DFT results

Compound & Space group & System & Theory & Result \\
\hline
Zr6BiSb & P-6m2 & - & DFT (PBE) & theoretical density 8.046 g/cm^3; mean nearest-neighbor separation 3.134 angstrom; unit-cell edge length a 6.325 angstrom; unit-cell edge length c 5.231 angstrom; mean distance between the zirconium site and the 12 closest atoms 3.174 angstrom \\
In2Al2SbPAs2 & P1 & P1 site ordering, fraction of unlike pairs = 67% & r2SCAN meta-GGA & theoretical density 4.636 g/cm^3; mean nearest-neighbor separation 2.490 angstrom; unit-cell edge length a 7.266 angstrom; unit-cell parameter b 8.441 angstrom; unit-cell edge length c 10.27 angstrom \\
Na8SeS3 & Pm-3m & - & DFT (PBE) & theoretical density 2.036 g/cm^3; mean nearest-neighbor separation 2.867 angstrom; unit-cell edge length a 6.640 angstrom; mean distance between the sodium site and the 10 closest atoms 3.142 angstrom \\
SnCO4 & C2/m & - & DFT (PBEsol) & theoretical density 4.074 g/cm^3; mean nearest-neighbor separation 1.516 angstrom; unit-cell edge length a 9.863 angstrom; unit-cell parameter b 5.305 angstrom; unit-cell edge length c 6.805 angstrom; conventional-cell β 117.0 ° \\